DFT results

short-circuited TiN(111)/Hf0.5Zr0.5O2(001)/TiN(111) capacitor with a polar Pca2_1 film and Ti-terminated electrodes, 8 cation planes thick, ordered alloy, rock-salt TiN strained to fit the film, abrupt single-domain model, polarization counted from cubic fluorite, with Zr in place of all the outermost cations at its top interface
functional: LDA on r2SCAN+rVV10 geometries
remark: not checked against measurements; a band edge may be pinned at the Fermi level; electrons in the film probably pin an interface's barrier
difference between the polarities in the two interfaces' mean electron barrier (polarized up minus down): -0.06 eV